Formula  Symmetry  Theory  Mean imaginary part of the interband dielectric function from 800 to 2500 nm
orthorhombic Au4InZn  #74  DFT-r2SCAN  35
hexagonal AuIrPdZn3Zr3  #174  DFT-r2SCAN  42
Hf2V3Mo  R-3m  DFT-r2SCAN  49
Rh3In  I4/mmm  DFT-r2SCAN  66
Sc2Pt2GeSi3  Cm  DFT-r2SCAN  28
Ti3Ta3Ge4  Amm2  DFT-r2SCAN  40
Y2Ni3Al9  Cmcm  DFT-r2SCAN  29
orthorhombic AgAu4Pt  #65  DFT-r2SCAN  27
tetragonal CuHf2Ni2  #127  DFT-r2SCAN  39
tetragonal AuCCrSc2  #123  DFT-r2SCAN  21
orthorhombic B4Co2Nb  #71  DFT-r2SCAN  28
orthorhombic Ag2GaPd3  #65  DFT-r2SCAN  28